Simulation summary

TiTaN2 [I4_1/amd, #141], Nb_{Ti}, chemically ordered alloy / r2SCAN / Bader charge of Nb: 1.58 e / magnetic moment of Nb: 0 μB / relaxation volume: 4.1 Å³ / shortest Nb-N distance: 2.22 Å / shortest Nb-Ta distance: 2.86 Å
interstitial Nb in amorphous WSi2, largest-void insertion with ionic relaxation, mean of the per-site values / r2SCAN (remark: a learned potential made the glass) / Bader charge of Nb (at the easiest hop's saddle): 0.90 e / Bader volume of Nb (at the easiest hop's saddle): 14.8 Å³ / magnetic moment of Nb (at the easiest hop's saddle): 0 μB / distance from Nb to its nearest atom (at the easiest hop's saddle): 2.52 Å
interstitial Nb in amorphous MoN, largest-void insertion with ionic relaxation, mean of the per-site values / r2SCAN (remark: a learned potential made the glass) / Bader charge of Nb (at the easiest hop's saddle): 1.82 e / Bader volume of Nb (at the easiest hop's saddle): 11.7 Å³ / magnetic moment of Nb (at the easiest hop's saddle): 0 μB / distance from Nb to its nearest atom (at the easiest hop's saddle): 2.00 Å
RhAl [Pm-3m, #221], Nb_{Rh} / r2SCAN / Bader charge of Nb: -0.58 e / magnetic moment of Nb: 1.12 μB / relaxation volume: 7.5 Å³ / shortest Nb-Al distance: 2.64 Å / shortest Nb-Rh distance: 3.01 Å